DFT results

Compound; Space group; Case; Functional; Remark; Result
O vacancy plus N close to the interface between monoclinic-phase HfO2(001) and amorphous SiO2; -; 1.5 Å inside the m-HfO2 layer, measured from interface 1; hybrid DFT (HSE06); "one site in one model; the defect moves or rebonds away from this site; this method missed its lab check"; isotropic HFCC (14N) of the atom with the largest spin population, charge state +3 29.5 MHz
cubic zinc-blende AlN with 12.5% of the cations substituted by Li and 25% by Hf; -; fully relaxed Al30Hf12Li6N48 supercell, one special quasi-random structure; DFT-LDA; not checked against measurements; lattice parameter a 4.501 Å
Ca(C4H4O6)(OH)(H2O)5⁻ (aq); -; "pentagonal bipyramidal, singlet, ligand bound by 1 carboxyl O, protonated at alcohol O ×2; ligand, in any protonation state: L-tartrate"; ωB97M-V/SMD//B3LYP-D4 with 12 explicit outer waters; -; summed IAO partial charge of the outer waters -0.30 e
the reaction CF3C(O)2CC(CF3)O* → CC(CF3)O* + CF3C(O)O* on Ir(100); -; -; harmonic transition-state theory on r²SCAN+rVV10//rev-vdW-DF2; the same calculation in rev-vdW-DF2 missed its lab check on barriers; "200 °C forward rate constant, log10(k/s⁻¹) 7.9; 300 °C forward rate constant, log10(k/s⁻¹) 8.8; 400 °C forward rate constant, log10(k/s⁻¹) 9.5; log10 of the reverse rate constant in s⁻¹ at 300 °C, per site at unit coverages 2.7"
amorphous 10:1:1 indium-gallium-zinc oxide; -; "O atom (bonded to 3 In and 1 Zn; 2.67 Å from the defect) at an O vacancy (charge 0; the missing O was bonded to 2 In, 1 Ga and 1 Zn; nearest metals In at 1.4 Å, Ga at 1.7 Å, In at 2.5 Å, Zn at 2.6 Å and In at 3.5 Å)"; DFT (r2SCAN); "such values missed their lab check; a learned potential made the glass"; "¹⁷O quadrupolar coupling constant C_Q -2.33 MHz; asymmetry η_Q of the quadrupole coupling tensor 0.75"
reaction of H3PO4 in water that breaks the Si-O bond of Si(OH)3-OSi(CH3)3 (cluster model of a silylated oxide or low-k film); -; explicit solvation by 3 further H2O, 1 mol dm⁻³ etchant, by an associative mechanism; ωB97M-V/C-PCM//B3LYP-D4; this method missed its lab check; "free energy of the pre-reaction complex with respect to the isolated reactants at 25 °C 15.7 kJ mol⁻¹; G(first intermediate, adduct) − G(separated reactants) at 25 °C 57.2 kJ mol⁻¹; relative free energy of the second transition structure (H transfer) at 25 °C, with the sum of the isolated reactants set to zero 72.2 kJ mol⁻¹; ΔG of the second intermediate vs. separated reactants (adduct, 25 °C) 55.6 kJ mol⁻¹; ΔG(TS3, H transfer) vs. separated reactants at 25 °C 77.5 kJ mol⁻¹; Gibbs energy ΔG at 25 °C of the third intermediate (an adduct) referenced to infinitely separated reactants 78.9 kJ mol⁻¹"
3C-SiC (F-43m) with O on 3.12% of the C sites (1.5×10²¹ cm⁻³); -; periodic array of neutral dopants, at the undoped r2SCAN lattice, site symmetry 3m, no spin-orbit coupling; HSE06 on r²SCAN geometries; "not checked against measurements; another form is close in energy, and other methods may prefer it"; impurity scattering potential for electrons (rms matrix element times cell volume) at q = 1.44 Å⁻¹ and 0.00 eV from the conduction band edge 170 eV Å³
AlCpI2 adsorbed on Al-terminated NiAl(100); -; -; rev-vdW-DF2; an adsorbate's ring lies on the surface, and has nearly left its metal; "ΔE_ZPE,ads -0.09 eV; Δφ on adsorption at 1.0 nm² per adsorbate 0.69 eV; harmonic ν_max of the adsorbate 2947 cm^-1"
pristine MgO(100); -; band of the antisymmetric C-H stretch of CH3 bonded to Si (4 modes per cell) at the reacting site after the step SiMe3(NMe2) → SiMe3* + NMe2*, supercell cross-section 1.4 nm²; rev-vdW-DF2; "such values missed their lab check in r2SCAN+rVV10; the product may have lower forms"; harmonic freq. (intensity-weighted avg.) 3011 cm^-1
layer of (100)-oriented o-Hf0.5Zr0.5O2 with an amorphous SiO2 underlayer; -; "Hf atom (bonded to 5 O at 1.94 to 2.16 Å; 2.3 Å from the defect's centre; 1.0 Å into the orthorhombic Hf0.5Zr0.5O2 from the interface) at an O vacancy (charge +2; 0.6 Å into the amorphous SiO2 from the interface) in a stack"; HSE06 ΔSCF; "atoms' shifts narrowly missed their lab check; one small model of the interface; the alloy is an ordered stand-in; includes a wider rearrangement of the stack; atoms move off their sites; the frozen core made Hf's shifts 21% too large in test molecules"; defect-induced shift in the Hf 4f binding energy of the same atom 0.10 eV
h-BN; P63/mmc; N on B's site next to N on B's site, at the measured lattice, charge -1, spin 1/2, about C1 symmetry, nucleus: N with 1 N at 1.40 Å and 1 B at 1.41 Å, 2.21 Å from the atom with the most spin; PBEsol on HSE06 geometries; a lower, rearranged state exists; "isotropic hyperfine parameter A_iso of ¹⁴N 43.2 MHz; ¹⁴N anisotropic hyperfine constant b (A∥ = a + 2b) 11.9 MHz; ¹⁴N quadrupole coupling constant e²qQ/h 4.74 MHz; integrated spin magnetization in the atom's Voronoi volume 0.220 electrons"
amorphous gallium-zinc oxide (1:1 Ga:Zn); -; "O atom (bonded to 2 Ga and 1 Zn; 3.59 Å from the defect) at an O vacancy (charge +2; the missing O was bonded to 1 Ga and 3 Zn; nearest metals Ga at 2.2 Å, Zn at 2.7 Å, Zn at 2.8 Å, Zn at 2.8 Å and Zn at 3.1 Å)"; DFT (r2SCAN); "not checked against measurements; a learned potential made the glass; includes a lasting rearrangement of the glass; without the cell's charged background, about 0.2 eV higher per unit of positive charge; with the core hole its sign may differ"; "O 1s XPS binding energy shift (initial-state approximation) referenced to the mean of all O sites in the defect-free film 0.15 eV; initial-state chemical shift of the O 1s XPS binding energy from the same atom's defect-free value 0.08 eV"
tetragonal rutile SnO2; -; substitutional In impurity at the Sn site, charge +1, spin 1, about C2v symmetry, nucleus: In with 6 O at 2.06 to 2.31 Å, part of the defect, 2.3 Å from the atom with the most spin; DD-PBE0 on HSE06 geometries; -; "¹¹⁵In nuclear quadrupole coupling constant 228 MHz; integrated spin magnetization in the atom's Voronoi volume -0.009 electrons"
cubic Al4Sb3As; P-43m; C interstitial defect, ordered alloy, elemental reference states for all atomic chemical potentials; r²SCAN+rVV10 with HSE06 band edges; "a lower state may be missing; not checked against measurements"; "formation energy with the Fermi level at midgap 3.89 eV; favoured charge state with the Fermi energy at the middle of the band gap 0.00 e"
α-quartz SiO2(10-10) with 7.6 vicinal silanols per nm², after replacing 5.3 OH per nm² by Cl; -; removal of one surface atom as SiCl4(g), 1.31 nm^2 surface supercell; rev-vdW-DF2//r²SCAN+rVV10; "not checked against measurements; an upper bound"; lowest removal energy found among the sites, with any ligands supplied by the surface 6.68 eV
clean m-ZrO2(-111); -; "C atom (in C12H29N3Ta; bonded to N and 3 C) of reacted Ta(NtBu)(NEt2)3 (split into C12H29N3Ta (on O and Zr) and C4H10N (on Zr)), coverage 0.56 × 10¹⁴ cm⁻²"; r²SCAN on r²SCAN+rVV10 geometries; other products may be lower; "ground-state Bader charge of C 0.47 e; Bader charge on C in the core-hole state, including the charge of the hole -0.66 e; Bader electron gain ΔN of the adsorbate in response to core ionization (overestimates the transferred charge) 0.17"
amorphous 2:1:3 indium-gallium-zinc oxide; -; "O atom (of a hydroxyl; neighbours Ga at 1.95 Å (which has 5 O), In at 2.15 Å (6 O); H at 1.011 Å; 1.01 Å from the defect) at interstitial H (charge -1; as a hydroxyl; nearest metals Ga at 2.3 Å, In at 2.7 Å, Zn at 2.7 Å, In at 2.9 Å and In at 3.0 Å)"; r²SCAN ΔSCF; "a learned potential made the glass; the structure isn't a minimum in HSE06; it may ionize in a larger cell; metals trap two of the electrons, and in HSE06 such forms are almost never as stable as charge +1; without the cell's charged background, about 0.2 eV higher per unit of positive charge"; O 1s XPS binding energy shift vs. the mean over O atoms in the defect-free film 1.19 eV
m-HfO2(-111) (hydroxylated, terminal OH 2.3/nm², bridging OH 2.3/nm²); -; ordered monolayer of the aminosilane C16H37NSi (O-H* + R-SiMe2(NMe2) → O-SiMe2R* + HNMe2, R = dodecyl), 2.29 molecules per square nanometre, with 1 in the computational cell; r²SCAN+rVV10 on rev-vdW-DF2 geometries; not checked against measurements; reaction energy per molecule relative to the uncoated surface and gas-phase molecules (negative = favorable) -1.92 eV
amorphous indium-gallium oxide (1:2 In:Ga); -; O atom (bonded to 2 In and 1 Ga at 1.79 to 2.12 Å), defect-free, melt-quenched sample 3; HSE06 on r²SCAN geometries; "such values missed their lab check; a learned potential made the glass; the sign means little, as η is near 1"; ¹⁷O quadrupolar coupling constant C_Q 5.14 MHz
reaction Al(MeCp)(CH3)* → Al(MeCp)* + CH3* on Al-terminated D023-ZrAl3(110); -; -; rev-vdW-DF2; this method puts whole depositions too far uphill; reaction energy for separately adsorbed reactants and products -0.08 eV
protolytic elimination of CH4 from Si(CH3)3(OH) + H2O to form Si(CH3)2(OH)2 in the gas phase; -; -; ωB97X-D3(BJ); -; "first reactant's reacting Si–C bond length 1.87 Å; Mayer bond order of the first reactant's reacting silicon–carbon bond 1.11; Hirshfeld atomic charge on silicon in reactant 1 0.44 e; r(H-O) for the reacting bond of reactant 2 0.96 Å; Mayer bond order of the second reactant's reacting hydrogen–oxygen bond 1.00"
borophosphosilicate glass with three B and two P to 14 Si (modelled as Si28B6P4O75); -; reaction P=O + H2 → P(H)-OH of one molecule with one P=O bond, at one 1.46 Å bond picked for a low transition state, with the attacked P bonded to O at 1.46, O at 1.55, O at 1.57 and O at 1.57 Å, and the double bond's O to 1 P; r²SCAN+rVV10; the glass is a bond-switching model; "calculated band gap E_g at Γ of the pristine host (no molecule present) 5.78 eV; calculated zone-center band gap of the supercell with the intact molecule next to the reaction site 5.82 eV; calculated HOMO–LUMO gap of the product cell at Γ 5.78 eV"
protolytic elimination of CH4 from In(CH3)3 + HBr to form In(CH3)2Br in the gas phase; -; -; transition-state theory with Eckart tunneling on ωB97M-V//ωB97X-D3(BJ); this method missed its lab check on rates; "decadic logarithm of the reaction rate constant in cm³ per molecule per second at 100 °C in the high-pressure limit -14.7; decadic logarithm of the reaction rate constant in cm³ per molecule per second at 200 °C in the high-pressure limit -14.4; decadic logarithm of the reaction rate constant in cm³ per molecule per second at 300 °C in the high-pressure limit -14.2; decadic logarithm of the reaction rate constant in cm³ per molecule per second at 400 °C in the high-pressure limit -14.0"
beta-Ga2O3; C2/m; C on O's site next to Fe on Ga's site, charge +3, spin 2, on the Ga site with 6 O at a mean 2.00 Å and the O site with 3 Ga at a mean 1.87 Å, about Cs symmetry, nucleus: Ga with 3 O at 1.82 to 1.91 Å, 2.64 Å from the atom with the most spin, mean of 2 alike; PBEsol on HSE06 geometries; -; "e²qQ/h for ⁶⁹Ga -25.2 MHz; integrated spin magnetization in the atom's Voronoi volume 0.024 electrons"
amorphous 1:3:2 indium-gallium-zinc oxide; -; "O atom (neighbours Ga at 1.94 Å (which has 4 O), Zn at 1.98 Å (4 O), Ga at 1.99 Å (6 O); 2.19 Å from the defect) at an O vacancy (charge 0; the missing O was bonded to 3 Ga; nearest metals Ga at 1.6 Å, Ga at 2.5 Å, Zn at 2.6 Å, Ga at 2.6 Å and Ga at 3.3 Å)"; DFT (r2SCAN); "such values missed their lab check; a learned potential made the glass"; "¹⁷O quadrupolar coupling constant C_Q -3.78 MHz; asymmetry η_Q of the quadrupole coupling tensor 0.40"
amorphous 5:1:3 indium-gallium-zinc oxide; -; "O atom (bonded to 3 In and 1 Zn; 3.81 Å from the defect) at two interstitial H from a split H2 (charge 0; as one H on metal and a hydroxyl; the metals nearest to either H are Zn at 1.7 Å, Zn at 2.0 Å, In at 2.5 Å, In at 2.6 Å and In at 2.6 Å)"; LAK on r²SCAN geometries; "such values missed their lab check; a learned potential made the glass"; ¹⁷O quadrupolar coupling constant C_Q -2.23 MHz
GaSb-I; -; antisite Ga on the Sb sublattice, charge -2, atom: Sb with 4 Ga at 2.64 to 2.69 Å, 4.3 Å from the defect; r²SCAN ΔSCF; "such values missed their lab check, which had only other elements; one k-point can split like atoms by about 0.3 eV"; "Sb 3d binding energy shift with respect to the pristine bulk -0.45 eV; initial-state contribution to the Sb 3d core-level shift relative to the perfect crystal -0.44 eV; screening contribution to the Sb 3d binding-energy shift with respect to the pristine crystal -0.01 eV"
zinc-blende GaP; F-43m; H interstitial defect next to a substitutional N impurity at the P site, charge 0, C3v symmetry, local vibrational mode: the highest of 4, mainly a stretch of N-H; HSE06 at r²SCAN's lattice; -; harmonic mode frequency ω (64-site supercell, Brillouin zone sampled at one point) 2976 cm^-1
HfO2/SiO2/Si0.5Ge0.5(001) (channel strained to Si); -; "Si atom (bonded to 1 O at 1.64 Å, 1 Si at 2.33 Å and 1 Ge at 2.38 Å; 0.0 Å from the defect's centre; 0.4 Å into the Si0.5Ge0.5 from the Si0.5Ge0.5/SiO2 interface at the channel's lower face) at a Si dangling bond (backed by one Ge, one O and one Si) (charge 0; spin moment 1 μB; 0.4 Å into the Si0.5Ge0.5 from the Si0.5Ge0.5/SiO2 interface at the channel's lower face) in a stack"; hybrid DFT (HSE06); "one small model of the interface; the alloy is an ordered stand-in"; Si IAO charge (ground state) 0.55 e
a regular Si-O bond near the interface of HfO2/SiO2 on Si(110); -; 1.0 Å into the amorphous SiO2 from interface 1, the upper (110) face of Si against SiO2, total charge 0, reaction: among the atoms of Si-O + HF, a step that breaks O-H and F-H and forms O-H, Si-F, O-Hf and Si-F; RPBE; "one path at one site in one model; a more direct path may be much lower; not checked against measurements"; relative energy of the transition state (zero: separated neutral site and HF gas molecule) 1.37 eV
zinc-blende CdTe; F-43m; Te vacancy defect next to a substitutional As impurity at the Te site, charge +1, atom: As with 4 Cd at 2.54 to 2.61 Å, part of the defect; DFT (r2SCAN); -; ground-state Bader charge of As -0.68 e
bare CoSi2(111), ending in a Si-Co-Si trilayer; -; ordered monolayer of the phosphonic acid C12H27O3P (R-PO(OH)2 → RPO3H* + ½ H2, R = dodecyl), 3.28 molecules per nm², 2 per cell; rev-vdW-DF2; "this kind of calculation missed its lab check; such changes were mostly too negative"; WF shift vs. uncoated substrate -1.14 eV